Compound; Space group; Case; Method; Remark; Result
Sr2MgAu3Al4; #21; -; WC; -; electronic density of states near the Fermi level (within about 0.4 eV) 0.491 states/eV per atom
delta-AuSn; -; -; r2SCAN+rVV10; -; electronic density of states near the Fermi level (within about 0.4 eV) 0.306 states/eV per atom
Sn3Ge3Si5C; #8; -; r²SCAN; -; "electronic density of states near the Fermi level (within about 0.4 eV) 0.088 states/eV per atom; mixing energy relative to Sn6Si5C and Ge6Si5C in the Cm structure -0.709 meV per atom"
TaW3S2Se6; #187; selenium-site antimony (site 1 of 3), 1/18 substitution; SCAN+rVV10; -; electronic density of states near the Fermi level (within about 0.4 eV) 0.199 states/eV per atom
Ta2IrRu5Si4; I4/mmm; -; rev-vdW-DF2; -; "electronic density of states near the Fermi level (within about 0.4 eV) 0.514 states/eV per atom; mixing energy relative to TaRu3Si2 and TaIr3Si2 in the P4/mmm structure -3.426 meV per atom"
Pt3In2; #194; indium-site lead (site 2 of 3), 1/16 substitution; r2SCAN+SOC; -; electronic density of states near the Fermi level (within about 0.4 eV) 0.235 states/eV per atom
VZn5Pt3; Imm2; -; vdW-DF2; -; "electronic density of states near the Fermi level (within about 0.4 eV) 0.553 states/eV per atom; spin polarization P close to the Fermi level 30.02 %; maximum local spin moment 1.711 Bohr magnetons"
Zr7TaHg8; #139; middle dopant–dopant configuration; r²SCAN; -; "electronic density of states near the Fermi level (within about 0.4 eV) 0.843 states/eV per atom; E_int of the pair (< 0 for attraction) -0.045 eV"
WC-type MoN; P-6m2; Mg substituting for Mo, 1 in 27; HSE06; -; electronic density of states near the Fermi level (within about 0.4 eV) 0.419 states/eV per atom
Co7Ge2Si2; #156; neutral silicon vacancy defect (8-fold site), 33 atoms per supercell; PBEsol; -; "electronic density of states near the Fermi level (within about 0.4 eV) 1.104 states/eV per atom; spin polarization P close to the Fermi level -32.51 %; total magnetization of the cell 12.8 Bohr magnetons; maximum local spin moment 1.977 Bohr magnetons"
YPt9Ga2; #123; neutral platinum vacancy defect (site 4 of 4), 24 atoms per supercell; HSE06; -; electronic density of states near the Fermi level (within about 0.4 eV) 0.458 states/eV per atom
ZrTa3Al2C2; #156; neutral antisite tantalum on the aluminum sublattice (next to 6 Al and 6 Ta), 32 atoms per supercell; r2SCAN+SOC; doubtful: the average over energy may be far from the value at the Fermi level itself, and can even change the other way; electronic density of states near the Fermi level (within about 0.4 eV) 0.321 states/eV per atom
Hf2Nb2CN2; #5; carbon-site phosphorus, 1/5 substitution; r2SCAN+SOC; -; electronic density of states near the Fermi level (within about 0.4 eV) 0.405 states/eV per atom
La2AsSe; #141; arsenic-site antimony, 1/8 substitution; LDA; -; electronic density of states near the Fermi level (within about 0.4 eV) 0.378 states/eV per atom
RuAl5; #140; neutral aluminum vacancy defect (2-fold site), 24 atoms per supercell; HSE06; -; electronic density of states near the Fermi level (within about 0.4 eV) 0.375 states/eV per atom
NbCr4Ga; #216; -; HSE06; -; electronic density of states near the Fermi level (within about 0.4 eV) 0.350 states/eV per atom
Pt5Cu7; #12; -; r²SCAN; -; electronic density of states near the Fermi level (within about 0.4 eV) 0.612 states/eV per atom
Pt2B; #194; -; BEEF-vdW; -; electronic density of states near the Fermi level (within about 0.4 eV) 0.507 states/eV per atom
Nb3Si2; #127; -; WC; -; electronic density of states near the Fermi level (within about 0.4 eV) 0.599 states/eV per atom
HfHgGa2; C2/m; -; PBEsol; -; electronic density of states near the Fermi level (within about 0.4 eV) 0.337 states/eV per atom
Ti2PBi; #194; phosphorus-site sulfur, 1/8 substitution; r2SCAN+SOC; -; electronic density of states near the Fermi level (within about 0.4 eV) 0.483 states/eV per atom
YNi3Zn2; Cmmm; -; PBEsol; -; electronic density of states near the Fermi level (within about 0.4 eV) 0.615 states/eV per atom
La2Pd5P2; #123; phosphorus-site sulfur, 1/8 substitution; r2SCAN+SOC; -; electronic density of states near the Fermi level (within about 0.4 eV) 0.316 states/eV per atom
NbVAl6; #123; neutral aluminum vacancy defect (next to 8 Al, 2 Nb and 2 V), 32 atoms per supercell; r2SCAN+SOC; -; electronic density of states near the Fermi level (within about 0.4 eV) 0.411 states/eV per atom